DFT results

crystal, symmetry, system, theory, remark, substitution energy [eV]
orthorhombic GeSiO4, C2221, "substitutional In impurity at the Ge site, 1 in 4", PBE+D3(BJ), doubtful: it includes the strain energy of another functional's geometry, 3.36
1T-HfSe2, P-3m1, "Cl substituting for Se, 1 in 18", PBE+D3(BJ), doubtful, -0.70
hexagonal WNbS4, P-6m2, "substitutional Fe impurity at the Nb site, 1 in 4", PBE+D3(BJ), doubtful, 1.46
rhombohedral Co3IrGeSi3, R3, "substitutional Au impurity at the Ir site, 1 in 4", SevenNet-l3i5 (machine-learned potential), -, 2.62
trigonal VSi3C4, P3m1, "substitutional B impurity at the C site (site 4 of 4), 1 in 16", LDA, doubtful: it includes the strain energy of another functional's geometry, 1.71
cubic Laves phase Cr2Nb, -, "substitutional Ti impurity at the Cr site, 1 in 16", r²SCAN, -, -0.32
rhombohedral TiBaO3, R3m, "substitutional La impurity at the Ba site, under -1% of biaxial strain in the (0001) plane, 1 in 7", SevenNet-l3i5 (machine-learned potential), -, -1.35
trigonal Ge6SiC, P3m1, "substitutional Ga impurity at the Si site, 1 in 4", PET-OMat-S (machine-learned potential), -, 0.33
triclinic W2NbTaS8, P1, "substitutional Bi impurity at the W site (site 2 of 2), 1 in 4", PBE+D3(BJ), -, 4.51
C, Ia-3, "Al substituting for C, 1 in 32", MACE-MPA-0+D3(BJ) (machine-learned potential), -, 3.02
monoclinic Hf3ZrO8, P2/m, "substitutional F impurity at the O site (site 3 of 4), 1 in 16", GGA-PBE, -, 1.16
rutile-type SiO2, -, "substitutional Ge impurity at the Si site, 1 in 8", r²SCAN, doubtful, 3.45
rhombohedral TaHf3C2N2, R-3m, "substitutional Zr impurity at the Hf site (next to 6 N), 1 in 12", GGA-PBE, -, 0.01
PtSe2, -, "substitutional Hf impurity at the Pt site in a sheet, 1 in 12", PET-OMAD-S (machine-learned potential), -, -2.31
hexagonal Rh6MgAs4, P-6m2, "substitutional Fe impurity at the Rh site (4-fold site), 1 in 18", GGA-PBEsol, -, 0.72
orthorhombic GaSc2N3, Immm, "substitutional S impurity at the N site (site 1 of 2), 1 in 15", PW91, doubtful: it includes the strain energy of another functional's geometry, 1.60
orthorhombic NbMnO4, Cmmm, "substitutional W impurity at the Nb site, 1 in 6", GGA-PBEsol, -, 2.13
K3Au3Sb2, R-3m, "Na substituting for K (14-fold site), 1 in 12", MACE-MPA-0 (machine-learned potential), -, 0.34
tetragonal Si5C, I-4m2, "substitutional N impurity at the C site, 1 in 5", r²SCAN, -, -0.19
KFeCl4, P21/c, "Se substituting for Cl (site 2 of 4), 1 in 16", MACE-MPA-0 (machine-learned potential), -, 2.11
15R-SiC, R3m, "substitutional B impurity at the C site (site 4 of 5), 1 in 20", GGA-PBE, doubtful: it includes the strain energy of another functional's geometry, 2.01
half-Heusler CoZrSb, -, "substitutional Sn impurity at the Sb site, 1 in 8", r²SCAN, -, 1.20
orthorhombic SnGe7, Amm2, "substitutional Al impurity at the Sn site, 1 in 4", MACE-MPA-0 (machine-learned potential), -, -0.05
triclinic AlIn5As6, P1, "substitutional Sn impurity at the In site (site 2 of 5), 1 in 10", SevenNet-l3i5 (machine-learned potential), -, 0.58